Simulation summary

Crystal, Symmetry, System, Method, Remark, Result
Ti2SiGeTe2, P-4m2, -, DFT (PBEsol), -, electronic density of states near the Fermi level (within about 0.4 eV) 0.336 states/eV per atom; highest phonon frequency at q = 0 for the cell used in the calculation 341.7 cm⁻¹; ΔH_mix relative to TiGeTe (P4/nmm) and TiSiTe (P4/nmm) 7.953 meV atom⁻¹
intermetallic TiRuNiAl, F-43m, -, r2SCAN meta-GGA, "doubtful: the average over energy may be far from the value at the Fermi level itself, and can even change the other way", electronic density of states near the Fermi level (within about 0.2 eV) 0.718 states/eV per atom
MgV2S6, C2/m, "+3% biaxial strain in the (001) plane, other dimensions held", r2SCAN+rVV10, -, calculated minimum direct energy gap 0.894 eV
intermetallic Nb6Cr, C2/m, "uniaxial ε_[100] = +1%, ε⊥ = 0", DFT (PBEsol), -, min. optical phonon freq. at Γ (imag. as negative) 93.59 cm⁻¹
lanthanum orthoantimonate, Cmmm, -, HSE06 hybrid DFT, -, effective mass of electrons 0.37 m_e
intermetallic ZrRhBi, F-43m, +2% equibiaxial strain in (001), HSE06 hybrid DFT, -, calculated minimum direct energy gap 1.391 eV
Mg4Cd2TeSe5, P1, -, WC, -, direction-averaged hole mass mh (harmonic mean) 0.494 m_e; ΔH_mix relative to Mg2CdTe3 (Cmc21) and Mg2CdSe3 (Cmc21) 7.104 meV atom⁻¹
K2NiF4-type dicalcium silicate, -, +3% equibiaxial strain in (100), rigid-ion Morse (force field), -, ΔE vs. the undeformed cell 13.34 meV atom⁻¹; ⟨σ∥⟩ (tension positive) 6.295 GPa
Na3In3SeS5, P31m, pressurized to 1.5 GPa, DFT (PBEsol), -, min. optical phonon freq. at Γ (imag. as negative) 82.96 cm⁻¹
In4GaAsP4, R3m, -, DFT (PBEsol), -, "min. optical phonon freq. at Γ (imag. as negative) 35.45 cm⁻¹; mean κ_lat (T = 300 K) 18.81 W/m·K; lattice thermal conductivity perpendicular to the c axis at 300 K 21.04 W/m·K; mean phonon thermal conductivity κph at 300 K, excluding phonon-isotope scattering 18.92 W/m·K"
magnesium aluminum tin oxide (MgAl2SnO6), P-3m1, at the lattice parameters of MgGa2SnO6, r2SCAN+D3(BJ), -, mean NN distance 1.888 Å; average Al-site bond length (4 nearest neighbors) 1.837 Å
CaPt2B2C, I4/mmm, at the lattice parameters of SrPt2B2C, r2SCAN meta-GGA, -, product of resistivity and electron mean free path along the c direction 27.62 10⁻¹⁶ Ω m²
In6N5As, P31m, -, GFN1-xTB (tight binding), -, min. optical phonon freq. at Γ (imag. as negative) 53.20 cm⁻¹
gallium aluminum arsenide (GaAl3As4), P-43m, +1.5% equibiaxial strain in (001), PET-OMat-S+D3(BJ) (machine-learned potential), -, ΔE vs. the undeformed cell 3.346 meV atom⁻¹; ⟨σ∥⟩ (tension positive) 1.547 GPa
Zn2GeSiSb3P, P1, -, DFT-LDA, doubtful: the gap is so narrow that the bands may be inverted, direction-averaged hole mass mh (harmonic mean) 0.118 m_e
Y4VP2Se, P2/m, -, r2SCAN meta-GGA, -, electronic density of states near the Fermi level (within about 0.2 eV) 0.439 states/eV per atom; spin polarisation of the electronic states near the Fermi level 22.83 %; max. atomic spin moment ms 3.334 Bohr magnetons